{"compound": "amorphous InGaZnO4 of low density (5.53 g/cm³)", "system": "In atom (bonded to 5 O and 1 H; to 6 O without the defect; 1.95 Å from the defect) at an O vacancy holding one H (charge +1; as H on metal; the missing O was bonded to 2 In and 1 Ga; nearest metals In at 2.1 Å, In at 2.2 Å, Ga at 2.9 Å, Zn at 3.8 Å and Zn at 4.1 Å)", "method": "HSE06 on r2SCAN geometries", "remark": "such values missed their lab check, which had only other elements; a learned potential made the glass", "nuclear quadrupole interaction constant C_Q(¹¹⁵In) [MHz]": 250}